First-principles data

GGA-PBEsol predicts that Ba3B6Ge2O16 (space group #2) ((001) in-plane biaxial strain of +2%) has an energy relative to the unstrained structure of 4.256 meV/atom and a mean biaxial stress (tension positive) of 2.837 GPa.

MACE-MPA-0 (machine-learned potential) predicts that GaAlSb2 (space group #156) ((11-20) in-plane biaxial strain of +2%) has an energy relative to the unstrained structure of 7.031 meV/atom and a mean biaxial stress (tension positive) of 1.857 GPa.